Calculated properties

Ca$_{2}$PtAlO$_{6}$ [P2$_{1}$/c, No. 14]; r2SCAN meta-GGA; root mean square displacement (RMSD) of Ca along the crystallographic a axis at 298 K 0.078 Å; rms vibrational amplitude of Ca in the b direction at 298 K 0.077 Å; rms displacement of Ca along c at 298 K 0.078 Å; root mean square displacement (RMSD) of Pt along the crystallographic a axis at 298 K 0.048 Å; rms vibrational amplitude of Pt in the b direction at 298 K 0.048 Å; rms displacement of Pt along c at 298 K 0.047 Å
CuSnIrS$_{4}$ [Imma, No. 74], at 600 K; r2SCAN meta-GGA; size of cubic forces relative to harmonic forces in per cent for classical thermal motion 21; four-phonon share of heat-carrying phonon scattering in per cent 18; Wigner coherence term as a percentage of total κ$_{L}$ 8
ordered Hf$_{0.5}$Zr$_{0.5}$S$_{2}$ [C2/m, No. 12]; r2SCAN+rVV10; root mean square displacement (RMSD) of Hf along the crystallographic a axis at 298 K 0.122 Å; rms vibrational amplitude of Hf in the b direction at 298 K 0.078 Å; rms displacement of Hf along c at 298 K 0.081 Å; root mean square displacement (RMSD) of Zr along the crystallographic a axis at 298 K 0.135 Å; rms vibrational amplitude of Zr in the b direction at 298 K 0.078 Å; rms displacement of Zr along c at 298 K 0.083 Å
BiSb$_{3}$Te$_{3}$S$_{3}$ [Cm, No. 8], conduction-band electrons; HSE06 + SOC; S at carrier concentration 1e+18 cm⁻³ and T = 300 K -250 μV/K; S at carrier concentration 1e+19 cm⁻³ and T = 300 K -106 μV/K; S at carrier concentration 1e+20 cm⁻³ and T = 300 K -44 μV/K
SC16 GaAs [Pa-3]; r2SCAN meta-GGA (remark: may be too low, without LO-TO splitting); upper limit of the phonon spectrum 261 cm⁻¹
SrCuO$_{2}$(O$_{2}$) [P-1, No. 2]; r2SCAN and HSE06; ω$_{LO}$,max 1137 cm⁻¹
MgZn4O5 [P3m1]; r2SCAN meta-GGA; refractive index for light polarized perpendicular to the c axis 1.992; refractive index for polarisation parallel to the c-axis 1.980
wurtzite-derived MgGeN$_{2}$; r2SCAN meta-GGA; root mean square displacement (RMSD) of N along the crystallographic a axis at 298 K 0.066 Å; rms vibrational amplitude of N in the b direction at 298 K 0.064 Å; rms displacement of N along c at 298 K 0.067 Å